Computed values

Compound	Space group	Functional	Remark	Result
TaCO$_4$	C2/m	r2SCAN+rVV10	-	computed lowest direct bandgap 2.79 eV
Li$_2$BeO$_2$	Pmma	DFT (r2SCAN)	-	magnetic moment 0.00 μB/atom
V$_8$MoGe	P2/m	DFT (r2SCAN)	the magnetic order is undecided	magnetic moment 0.04 μB/atom
MgAgAs-type LuPtSb	-	G₀W₀@HSE06 with spin-orbit coupling	-	E$_{inv}$ (G0W0, negative for inverted bands) 0.27 eV; energy margin of the class assignment at the G0W0 level 0.27 eV
Ta$_2$S$_5$	C2/m	r2SCAN+rVV10	-	V/N 21.5 Å^3/atom
MgMoCo	Pc	DFT (r2SCAN)	the magnetic order is undecided	maximum local magnetic moment 1.94 μB; saturation magnetisation μ_0M_s 0.43 T; abs(P(E$_F$)) 29 %; energy change from FM to the most stable non-FM ordering -1 meV per magnetic atom
filled skutterudite LaFe$_4$Sb$_{12}$	-	DFT (r2SCAN)	-	E$_f$ -0.14 eV/atom
MnCo$_4$Ru$_2$B$_5$	P$\bar{3}$m1	DFT (r2SCAN)	-	V/N 9.5 Å^3/atom
Cr$_3$FeNiSiC	F$\bar{4}$3m	DFT (r2SCAN)	-	compression modulus 173 GPa
InVO3	C2	r2SCAN+U	-	maximum local magnetic moment 1.56 μB; saturation magnetisation μ_0M_s 0.00 T; energy change from FM to the most stable non-FM ordering -3 meV per magnetic atom
CuSc$_2$TaN$_4$	P2$_1$/m	DFT (r2SCAN)	-	computed lowest direct bandgap 1.08 eV
Cr$_2$Ru$_3$Al	P$\bar{3}$m1	DFT (r2SCAN)	-	E$_f$ -0.19 eV/atom
ZnGeO2	Pna21	DFT (r2SCAN)	-	magnetic moment 0.00 μB/atom
Cu$_2$TiO$_4$	C2/c	DFT (r2SCAN)	-	V/N 10.7 Å^3/atom
XeBr$_2$	Cmmm	r2SCAN+rVV10	-	V/N 44.1 Å^3/atom
Zr$_6$MnSb$_2$	P$\bar{6}$2m	DFT (r2SCAN)	-	calculated density 7.15 g/cm³; E$_{compound}$ − E$_{competing}$ phases -10 meV/atom; cohesive energy 5.27 eV/atom; DOS at E$_F$ 0.56 per eV per atom